K2PdBi2 in Cmcm by r2SCAN meta-GGA -> volumetric mass density 5.39 g/cc, cohesive energy 2.45 eV per atom, density of states at the Fermi level 0.453 per eV per atom
Cu₂ZnPdO₄ in C2/c by r2SCAN meta-GGA -> volumetric mass density 6.60 g/cc, cohesive energy 3.98 eV per atom